With r2SCAN-D4//ωB97X-D3(BJ), we obtain for the gas-phase dissociative electron attachment e⁻ + Ni(CNMe) → Ni + CNMe⁻ (as loosely held pieces) (CNMe: methyl isocyanide) (remark: not checked against measurements; the double hybrid and the other functionals disagree; an electronic state is unsure) a 0 K thermochemical threshold energy of 2.02 eV.
Calculations on a Ga atom (bonded to 1 H at 1.83 Å and 4 N at 1.98 to 2.03 Å; bonded to the added H; 6.1 Å into the Al0.25Ga0.75N from the interface at the N face (000-1) of GaN) at interstitial H (charge -1; 5.4 Å into the Al0.25Ga0.75N from the interface at the N face (000-1) of GaN) in a stack of coherent epitaxial film of Al0.25Ga0.75N on the (0001) surface of GaN with HSE06 (remark: one small model of the interface; the alloy is an ordered stand-in) yield an IAO-derived net atomic charge q(Ga) in the ground state of 0.82 e.
Calculations on an ordered monolayer of the thiol C2H6S (R-SH → RS* + ½ H2, R = ethyl) on bare Mo(110) substrate (coverage 4.77 molecules nm⁻², 1 per surface cell) with r2SCAN+rVV10 on rev-vdW-DF2 geometries (remark: not checked against measurements) yield a reaction energy per molecule relative to the uncoated surface and gas-phase molecules (negative = favorable) of -2.74 eV and a work function of the unfunctionalized surface of 4.76 eV.
Calculations on V_O in amorphous In-Zn-O (In:Zn = 1:1 at. ratio) (162-atom cell, configuration 5, Fermi energy at the conduction band edge, ½O2 reference) with DD-PBE0 (remark: a learned potential made the glass; not checked against measurements; corrected for the glass's own relaxation) yield a min. E_f over sites (charge state +2) of 2.20 eV.
Calculations on an O atom (bonded to 3 In; 3.32 Å from the defect) at an O vacancy holding one H (charge -1; as H on metal; the missing O was bonded to 4 In; nearest metals In at 1.7 Å, In at 1.9 Å, In at 2.2 Å, In at 3.1 Å and In at 3.7 Å) in amorphous In-Ga-Zn oxide (In:Ga:Zn = 10:1:1) with HSE06 on r2SCAN geometries (remark: such values missed their lab check; a learned potential made the glass; it may ionize in a larger cell; metals trap two of the electrons, and in HSE06 such forms are almost never as stable as charge +1) yield an electric quadrupole coupling constant C_Q of the O-17 nucleus of 5.32 MHz.
Calculations on an O atom (bonded to 1 In and 2 Ga; 3.91 Å from the defect) at an O vacancy holding one H (charge +1; as H on metal; the missing O was bonded to 2 In and 1 Ga; nearest metals Ga at 1.7 Å, In at 2.1 Å, Zn at 3.3 Å, In at 3.4 Å and In at 3.6 Å) in reduced-density amorphous InGaZnO4 (ρ = 4.75 g cm⁻³) with r²SCAN (remark: such values missed their lab check; a learned potential made the glass; includes a lasting rearrangement of the glass) yield an electric quadrupole coupling constant C_Q of the O-17 nucleus of 3.89 MHz and a quadrupole asymmetry parameter η of 0.25.
With ωB97X-D3(BJ), we obtain for gaseous WO2(NEtMe)2⁻ (doublet, anion of: bis(ethylmethylamido)dioxotungsten) a Hirshfeld partial charge on tungsten of 0.60 e, a net charge on each O atom from Hirshfeld population analysis of -0.49 e, a Hirshfeld charge on each ethylmethylamido ligand of -0.31 e, a Hirshfeld ρs(W) of 0.75, a Hirshfeld spin population ρ_spin of each O of 0.03 and a Hirshfeld spin population on each ethylmethylamido ligand of 0.1.
With r²SCAN, we obtain for an O atom (bonded to 1 In and 2 Ga; 2.75 Å from the defect) at an O vacancy (charge +2; the missing O was bonded to 1 In and 2 Ga; nearest metals Ga at 2.1 Å, Ga at 2.3 Å, Ga at 2.5 Å, In at 2.9 Å and Ga at 2.9 Å) in amorphous In-Ga-Zn-O (In:Ga:Zn = 1:4:1) (remark: such values missed their lab check; a learned potential made the glass) an electric quadrupole coupling constant C_Q of the O-17 nucleus of 6.27 MHz and a quadrupole asymmetry parameter η of 0.41.